crystal; case; method; remark; result
reaction Al(hfac)(CH3)* → Al(hfac)* + CH3* on Ru(0001); hfac: hexafluoroacetylacetonate; r²SCAN+rVV10//rev-vdW-DF2; the same calculation in rev-vdW-DF2 missed its lab check; Ea from the adsorbed reactant 0.85 eV
the reaction MoH2Cp2* → MoHCp2* + H* on Mo(111); -; rev-vdW-DF2; "this method missed its lab check; it probably has a faster way to split"; "Ea from the adsorbed reactant 0.07 eV; transition-state energy relative to the gas-phase reactant -3.64 eV"